| compound | space group | system | experiment | functional | remark | ionisation energy [eV] |
|---|---|---|---|---|---|---|
| Sb2SSeTe | - | neutral V(Te) defect (6-fold site) in a sheet, calculated in a cell of 20 atoms | - | revPBE | doubtful | 4.92 |
| GeSb2Te4 | R3m | free-standing 2D crystal, layer count 1 | - | LDA | doubtful | 5.42 |
| InGa2Al2As5 (11-20) | R3m | film thickness 8.1 Å | - | GGA-PBEsol | - | 5.14 |
| 3R-GaSe | - | free-standing 2D crystal, 4L | GaSe (phase not stated): ionisation energy 5.4 eV | PBE+D3(BJ) | doubtful | 5.22 |
| Bi2Te3 | R-3m | free-standing 2D crystal, 2L | Bi2Te3 (R-3m): ionisation energy 5.3 eV (photoemission threshold) | LDA | - | 5.17 |
| Ga4SeS3 | Cm | free-standing 2D crystal, 3L | - | r2SCAN+rVV10 | doubtful | 6.00 |
| GeSi3 (11-20) | R3m | H-terminated 3.9 Å slab | - | HSE06@PBE | - | 5.45 |
| TiO2 (10-11) | P3121 | film thickness 7.8 Å | TiO2 (anatase, I41/amd): ionisation energy 7.3 eV (valence band maximum relative to vacuum) | r²SCAN | - | 8.25 |
| SiSn (0001) | R-3m | H-terminated 20.6 Å slab | - | HSE06@PBE | - | 4.77 |
| Ge2Sb2Te5 | Cm | (010) surface, 6.0 Å film | - | r²SCAN | - | 4.60 |
| Ge2STe (010) | Cm | film thickness 6.0 Å | - | GGA-PBEsol | - | 5.06 |
| NbVO5 (010) | Cm | film thickness 7.5 Å | - | LDA | - | 7.36 |
| Ta2AsP (010) | Imm2 | film thickness 3.4 Å | - | GGA-PBEsol | - | 4.87 |
| Al2PSb (11-20) | R3m | film thickness 8.3 Å | - | HSE06@PBE | - | 5.43 |
| SbAs3N4 | - | free-standing 2D crystal | - | LDA | doubtful: it relaxed to a cell whose proportions differ from the given one's by over 8% | 4.97 |
| ZrPt2Se3Te3 | Cm | free-standing 2D crystal, 2L | - | rev-vdW-DF2 | doubtful | 4.66 |